* AgCu5Sn2 (space group Pm), +2% biaxial strain in the (010) plane: GGA-PBEsol largest Ag–ligand distance in the first coordination shell 3.044 angstrom, ε⊥ (normal to the (010) plane) -2.123 %
* metallic silver (space group C2/m, no. 12), +2.4% biaxial strain in the (001) plane: GGA-PBE largest Ag–ligand distance in the first coordination shell 2.998 angstrom, ε⊥ (normal to the (001) plane) -3.657 %
* Cu4Ag2GaSn (space group Amm2, no. 38), -2% biaxial strain in the (010) plane: r²SCAN largest Ag–ligand distance in the first coordination shell 3.250 angstrom, ε⊥ (normal to the (010) plane) 3.490 %
* Ag2As2S3Te3 (space group Cm), +0.5% biaxial strain in the (001) plane: GGA-PBE largest Ag–ligand distance in the first coordination shell 3.067 angstrom, ε⊥ (normal to the (001) plane) -0.370 %